When an O atom (bonded to 3 Ga; 2.70 Å from the defect) at an O vacancy (charge 0; the missing O was bonded to 2 Ga and 1 Zn; nearest metals Ga at 1.5 Å, Ga at 1.5 Å, Zn at 2.1 Å, Zn at 3.0 Å and Zn at 3.4 Å) in amorphous Ga-Zn mixed oxide with a molar Ga-to-Zn ratio of 1:5 is calculated with DFT (r2SCAN) (remark: such values missed their lab check; a learned potential made the glass), the ¹⁷O C_Q is 6.05 MHz and the η (EFG) is 0.18.
We ran r2SCAN+rVV10 on MeOH adsorbed on fluorinated α-Al2O3(1-102), with 8.2 terminal F and 8.2 bridging F per nm² (associative (non-dissociative) adsorption at 0.82 nm⁻²) (remark: not checked against measurements; the surface is metastable, as it has a lower form; a bond of the surface opens) and found that its binding energy to the surface (negative if bound) is -2.21 eV.